GLLB-SC predicts that hexagonal ZnSe (biaxially strained by +3% in the (0001) plane, cell otherwise fixed) has an average electron effective mass of 0.11 m0. Experiment gives unstrained ZnSe (zincblende) an electron mass of 0.17 m_e (density-of-states).

RPBE predicts that WP (space group Fm-3m, cubic) (at 2.5 gigapascals) (remark: doubtful: it includes the strain energy of another functional's geometry) has a ΔH relative to the WC structure type of 804.1 meV atom⁻¹.

GFN1-xTB (tight binding) predicts that PbSi5C6 (space group P3m1, trigonal) (-2.4% (0001) biaxial strain) has a strain-induced change in total energy of 20.28 meV atom⁻¹ and an average in-plane stress (tensile positive) of -11.57 GPa.

DFT-LDA gives KLiMn3O6 (space group C2, monoclinic) (remark: doubtful: the run may have ended in a false, metastable or unconverged electronic or spin state) a calculated electronic band gap of 0.00 eV.

r2SCAN meta-GGA gives KSrCO3F (space group P-6m2, hexagonal) (uniaxial [0001] strain of +3%) an average electron effective mass of 0.61 m0.

PET-OMAD-S (machine-learned potential) predicts that ScAg2Cd (space group Fm-3m, cubic) has a V/N of 18.4 Å³/atom.

Stillinger-Weber (force field) gives ordered Cd0.5Zn0.5Se (space group R3m, rhombohedral) (+3% (0001) biaxial strain) a V/N of 26.0 Å³/atom.

DFT (PBEsol) gives AgInAsCl (space group I212121, orthorhombic) (-0.5% (001) biaxial strain) a V/N of 27.1 Å³/atom.

DFT (PBEsol) gives TiAl (space group P-6m2, hexagonal) (+3% (0001) biaxial strain) an electronic DOS in a window of about ±0.2 eV centered on the Fermi energy of 1.369 states/eV per atom, a mean magnitude of the group velocity on the Fermi surface of 2.835 10⁵ m/s and an average in-plane stress (tensile positive) of 5.196 GPa.

WC gives MgCd3S2Se2 (space group Cm, monoclinic) (biaxially strained by -3% in the (001) plane, cell otherwise fixed) a calculated lowest direct bandgap of 1.036 eV.

GW (G₀W₀@PBE) gives ilmenite-type LiAsO3 (+1.6% (0001) biaxial strain) a calculated lowest direct bandgap of 5.748 eV.

PET-OMat-S (machine-learned potential) gives CuAgBr2 (space group R3m, rhombohedral) (uniaxial [0001] strain of -3%) a strain-induced change in total energy of 2.540 meV atom⁻¹ and a σ (uniaxial, tension positive) of -1.003 GPa.

DFT (PBEsol) predicts that Rb4PtPdC4 (space group P-3m1, trigonal) (-1.5% (0001) biaxial strain) has a lowest zone-centre optic mode frequency (negative when imaginary) of 38.89 1/cm.

DFT (PBEsol) gives YAlS3 (space group Pm-3m) (at 2.5 GPa) (remark: without LO-TO splitting) a highest-frequency Γ mode without LO–TO splitting of 496 1/cm.

r2SCAN meta-GGA predicts that K6ZnS4 (space group P63mc, hexagonal) (uniaxial [11-20] strain of -1.5%) has an average electron effective mass of 0.41 m0.

DFT (PBEsol) predicts that CSi7 (space group Amm2, orthorhombic) (uniaxial [010] strain of +0.5%) has a V/N of 17.4 Å³/atom.